Simulation summary

DFT-r2SCAN run on MgCo5Al4 in P4/mmm finished: mean net atomic charge of Mg from Bader analysis = 1.56 e, mean net atomic charge of Co from Bader analysis = -1.91 e, mean net atomic charge of Al from Bader analysis = 2.00 e
r2SCAN+rVV10 run on orthorhombic Cu1 Fr1 S1 in Cmcm finished: mean net atomic charge of Fr from Bader analysis = 0.80 e, mean net atomic charge of Cu from Bader analysis = 0.25 e, mean net atomic charge of S from Bader analysis = -1.05 e
r2SCAN+rVV10 run on monoclinic Cl6 Cs2 K1 Pm1 in P21/c finished: mean net atomic charge of Cs from Bader analysis = 0.88 e, mean net atomic charge of K from Bader analysis = 0.85 e, mean net atomic charge of Pm from Bader analysis = 2.14 e, mean net atomic charge of Cl from Bader analysis = -0.79 e
DFT-r2SCAN run on orthorhombic Cu1 Y6 Zn5 in Cmmm finished: mean net atomic charge of Y from Bader analysis = 1.50 e, mean net atomic charge of Cu from Bader analysis = -1.60 e, mean net atomic charge of Zn from Bader analysis = -1.48 e
r2SCAN+rVV10 run on tetragonal Cl1 Te2 Tl5 in I4/mcm finished: mean net atomic charge of Tl from Bader analysis = 0.44 e, mean net atomic charge of Te from Bader analysis = -0.73 e, mean net atomic charge of Cl from Bader analysis = -0.75 e
DFT-r2SCAN run on monoclinic Ag1 Pd2 Sr4 in Cm finished: mean net atomic charge of Sr from Bader analysis = 1.20 e, mean net atomic charge of Pd from Bader analysis = -1.70 e, mean net atomic charge of Ag from Bader analysis = -1.39 e
r2SCAN+rVV10 run on orthorhombic Ba2 Sn1 Te5 in Pnma finished: mean net atomic charge of Ba from Bader analysis = 1.41 e, mean net atomic charge of Sn from Bader analysis = 0.76 e, mean net atomic charge of Te from Bader analysis = -0.71 e
DFT-r2SCAN run on cubic Ag4 Pd1 Sr1 in F-43m finished: mean net atomic charge of Sr from Bader analysis = 1.39 e, mean net atomic charge of Pd from Bader analysis = -0.55 e, mean net atomic charge of Ag from Bader analysis = -0.21 e
r2SCAN+rVV10 run on RbAgZnSe2 in Cmme finished: mean net atomic charge of Rb from Bader analysis = 0.83 e, mean net atomic charge of Ag from Bader analysis = 0.19 e, mean net atomic charge of Zn from Bader analysis = 0.79 e, mean net atomic charge of Se from Bader analysis = -0.90 e
DFT-r2SCAN run on rhombohedral La2 Ru1 Zn3 in R-3m finished: mean net atomic charge of La from Bader analysis = 1.16 e, mean net atomic charge of Ru from Bader analysis = -1.03 e, mean net atomic charge of Zn from Bader analysis = -0.43 e
DFT-r2SCAN run on tetragonal Cr3 Mn1 Rh4 in I4/mmm finished: mean net atomic charge of Cr from Bader analysis = 0.83 e, mean net atomic charge of Mn from Bader analysis = 0.68 e, mean net atomic charge of Rh from Bader analysis = -0.79 e
r2SCAN+rVV10 run on TaHPo2 in R3m finished: mean net atomic charge of Ta from Bader analysis = 1.35 e, mean net atomic charge of H from Bader analysis = -0.52 e, mean net atomic charge of Po from Bader analysis = -0.41 e
DFT-r2SCAN run on tetragonal Cu5 Hf1 Sc4 in P4/mmm finished: mean net atomic charge of Sc from Bader analysis = 1.49 e, mean net atomic charge of Hf from Bader analysis = 1.33 e, mean net atomic charge of Cu from Bader analysis = -1.46 e
DFT-r2SCAN run on orthorhombic ordered TaW0.5Mo1.5 in Cmmm finished: mean net atomic charge of Ta from Bader analysis = 0.61 e, mean net atomic charge of W from Bader analysis = -0.17 e, mean net atomic charge of Mo from Bader analysis = -0.35 e
DFT-r2SCAN run on orthorhombic Ce1 Pd2 Sn4 in Cmcm finished: mean net atomic charge of Ce from Bader analysis = 1.41 e, mean net atomic charge of Pd from Bader analysis = -0.75 e, mean net atomic charge of Sn from Bader analysis = 0.02 e
r2SCAN+rVV10 run on monoclinic Al1 Cs1 Rb2 S3 in C2/m finished: mean net atomic charge of Cs from Bader analysis = 0.79 e, mean net atomic charge of Rb from Bader analysis = 0.80 e, mean net atomic charge of Al from Bader analysis = 2.33 e, mean net atomic charge of S from Bader analysis = -1.58 e
DFT-r2SCAN run on Co3CrSe4 in P-43m finished: mean net atomic charge of Co from Bader analysis = 0.62 e, mean net atomic charge of Cr from Bader analysis = 0.98 e, mean net atomic charge of Se from Bader analysis = -0.71 e
DFT-r2SCAN run on LaMgAgIn in F-43m finished: mean net atomic charge of La from Bader analysis = 1.29 e, mean net atomic charge of Mg from Bader analysis = 1.41 e, mean net atomic charge of Ag from Bader analysis = -1.21 e, mean net atomic charge of In from Bader analysis = -1.49 e
DFT-r2SCAN run on tetragonal Cu4 Mn1 Ti1 Zn2 in P4/mmm finished: mean net atomic charge of Ti from Bader analysis = 1.37 e, mean net atomic charge of Mn from Bader analysis = 0.69 e, mean net atomic charge of Cu from Bader analysis = -0.50 e, mean net atomic charge of Zn from Bader analysis = -0.02 e
DFT-r2SCAN run on scotlandite (PbSO3) finished: mean net atomic charge of Pb from Bader analysis = 1.52 e, mean net atomic charge of S from Bader analysis = 2.59 e, mean net atomic charge of O from Bader analysis = -1.37 e
DFT-r2SCAN run on rhombohedral Cu1 Mg2 Ni3 in R-3m finished: mean net atomic charge of Mg from Bader analysis = 1.59 e, mean net atomic charge of Ni from Bader analysis = -0.84 e, mean net atomic charge of Cu from Bader analysis = -0.66 e
DFT-r2SCAN run on trigonal Bi1 K3 O9 Os2 in P-3m1 finished: mean net atomic charge of K from Bader analysis = 0.85 e, mean net atomic charge of Bi from Bader analysis = 2.09 e, mean net atomic charge of Os from Bader analysis = 2.54 e, mean net atomic charge of O from Bader analysis = -1.08 e
DFT-r2SCAN run on rhombohedral Ce1 Na4 Np3 S8 in R-3m finished: mean net atomic charge of Na from Bader analysis = 0.87 e, mean net atomic charge of Ce from Bader analysis = 1.85 e, mean net atomic charge of Np from Bader analysis = 1.88 e, mean net atomic charge of S from Bader analysis = -1.37 e
DFT-r2SCAN run on tetragonal Cr1 Mg1 Ru2 in P4/mmm finished: mean net atomic charge of Mg from Bader analysis = 1.57 e, mean net atomic charge of Cr from Bader analysis = 0.84 e, mean net atomic charge of Ru from Bader analysis = -1.21 e
DFT-r2SCAN run on orthorhombic Ce1 Mn1 S3 Tl1 in Pnma finished: mean net atomic charge of Tl from Bader analysis = 0.61 e, mean net atomic charge of Ce from Bader analysis = 1.90 e, mean net atomic charge of Mn from Bader analysis = 1.16 e, mean net atomic charge of S from Bader analysis = -1.22 e
r2SCAN+rVV10 run on monoclinic As1 Ge1 La4 S2 in P2/m finished: mean net atomic charge of La from Bader analysis = 1.63 e, mean net atomic charge of Ge from Bader analysis = -1.84 e, mean net atomic charge of As from Bader analysis = -1.74 e, mean net atomic charge of S from Bader analysis = -1.46 e
r2SCAN+rVV10 run on tetragonal Cl12 In1 Sb1 Tl4 in P4/mmm finished: mean net atomic charge of Tl from Bader analysis = 0.79 e, mean net atomic charge of In from Bader analysis = 1.73 e, mean net atomic charge of Sb from Bader analysis = 2.34 e, mean net atomic charge of Cl from Bader analysis = -0.60 e
r2SCAN+U run on monoclinic Ca2 Mn3 O8 in C2/m finished: mean net atomic charge of Ca from Bader analysis = 1.62 e, mean net atomic charge of Mn from Bader analysis = 2.00 e, mean net atomic charge of O from Bader analysis = -1.16 e
DFT-r2SCAN run on monoclinic Cu2 F8 Zn1 in P21/c finished: mean net atomic charge of Cu from Bader analysis = 1.61 e, mean net atomic charge of Zn from Bader analysis = 1.60 e, mean net atomic charge of F from Bader analysis = -0.60 e
DFT-r2SCAN run on monoclinic Ag1 Cu1 P2 S6 in C2/c finished: mean net atomic charge of Ag from Bader analysis = 0.47 e, mean net atomic charge of Cu from Bader analysis = 0.58 e, mean net atomic charge of P from Bader analysis = 1.46 e, mean net atomic charge of S from Bader analysis = -0.66 e
DFT-r2SCAN run on orthorhombic Nb1 Rh2 in Cmmm finished: mean net atomic charge of Nb from Bader analysis = 1.36 e, mean net atomic charge of Rh from Bader analysis = -0.68 e
r2SCAN+U run on rhombohedral Fe1 Mg1 O6 Pb2 in R3 finished: mean net atomic charge of Pb from Bader analysis = 1.89 e, mean net atomic charge of Mg from Bader analysis = 1.76 e, mean net atomic charge of Fe from Bader analysis = 1.91 e, mean net atomic charge of O from Bader analysis = -1.24 e